First-principles data

We ran ωB97M-V/SMD//B3LYP-D4 with no outer waters on [Ag(S2O3)2]³⁻ in aqueous solution (linear, singlet, ligand bound by 2 S; ligand, in any protonation state: thiosulfate) and found that its Wiberg index of the silver–sulfur bond to the ligand is 0.37.
When [Ag(S2O3)(H2O)]⁻ dissolved in water (linear, singlet, ligand bound by 1 S; ligand, in any protonation state: thiosulfate) is calculated with ωB97M-V/SMD//B3LYP-D4 with no outer waters, the Wiberg index of the silver–sulfur bond to the ligand is 0.46 and the Wiberg bond index between silver and the aqua ligand is 0.15.